Computed values

A molybdenum-on-aluminum substitution in cubic ordered In$_{0.25}$Al$_{0.75}$As (P$\bar{4}$3m) (ordered phase of the alloy) was studied in HSE, where its emission width at 300 K (electron capture at charge +1) equals 0.25 eV.
Within ωB97M-V//ωB97X-D3(BJ), the gas-phase ion-pair formation e⁻ + BMe2(NC4H8) → BMe(NC4H8)⁺ + CH3⁻ + e⁻ (ligand: pyrrolidino) (remark: not checked against measurements) is found to have a thermochemical threshold energy at 0 K of 9.78 eV.
an Sn atom dissolved interstitially in amorphous HfO$_{2}$ (+3 charge state, Fermi level at the middle of the gap, averaged over supercells using the most stable site in each) was studied in r²SCAN+rVV10 on r²SCAN geometries (remark: not checked against measurements; a learned potential made the glass; the glass settled further in some cells), where its solution energy (against bulk Sn) equals 1.77 eV and its solution energy (against a free Sn atom) equals -1.62 eV.
Within HSE, a silicon-on-hafnium substitution neighboring a silicon-on-hafnium substitution in ordered Hf$_{0.5}$Zr$_{0.5}$O$_{2}$ (Pc) (polar orthorhombic phase, Hf and Zr in alternate (001) planes, charge -1, spin 1/2, about C1 symmetry, nucleus: Hf with 7 O at 2.10 to 2.24 Å, 3.68 Å from the atom with the most spin) (remark: hardly checked against measurements for such a metal; this charge is never the stable one; the isotropic part lacks core polarization) is found to have a principal ¹⁷⁷Hf hyperfine value (smallest in size) of 12.8 MHz, a principal ¹⁷⁷Hf hyperfine value (middle in size) of 13.7 MHz and a principal ¹⁷⁷Hf hyperfine value (largest in size) of 14.1 MHz.